Calculated properties

When a Ga atom (bonded to 4 O; 2.57 Å from the defect) at an O vacancy (charge +2; the missing O was bonded to 2 In and 1 Ga; nearest metals Ga at 2.1 Å, In at 2.5 Å, In at 2.5 Å, Ga at 2.6 Å and Ga at 3.3 Å) in amorphous form of InGaZnO$_{4}$ is calculated with LAK on r²SCAN geometries (remark: such values missed their lab check; a learned potential made the glass), the quadrupole coupling C_Q of ⁷¹Ga is 12.8 MHz.